First-principles data

## D03 Fe3Si, Pd_Fe (next to 8 Fe), 8.33% Pd doping
DFT (PBEsol) results
cell parameter a: 5.583 Å
mean distance between the dopant and its 8 nearest neighbours: 2.461 Å
ΔV_atom/V_atom: 3.002 %

## Zr3NbFe4P4 (space group Pm)
MACE-MPA-0 (machine-learned potential) results
mean atomic volume: 13.6 Å^3/atom

## PtMnSe4 (space group P2/m)
LDA (VWN)+U results
largest single-site spin moment (m_max): 3.923 μ_B

## AlIn4CuO8 (space group F-43m)
HSE12 results
largest single-site spin moment (m_max): 0.052 μ_B